Simulation summary

At the PBEsol+DMFT level, SnRhCa (space group P4/nmm) shows a maximum dynamically screened moment of a d shell in the paramagnetic state of 0.072 μ_B, a maximum instantaneous local moment of a d shell of 1.122 μ_B and a mass enhancement m*/m of 1.064.
At the DFT (LDA) level, CuCo2Ta (space group P4/mmm) (remark: without LO-TO splitting) shows a maximum zone-center phonon frequency (no LO-TO splitting) of 288 1/cm.